DFT results

DFT-LDA predicts that ZrMoS2SeTe (space group P1) (remark: doubtful: it includes the strain energy of another functional's geometry) has an enthalpy of mixing ΔH_mix from the Cm end members Mo2S2SeTe and Zr2S2SeTe of 60.61 meV per atom.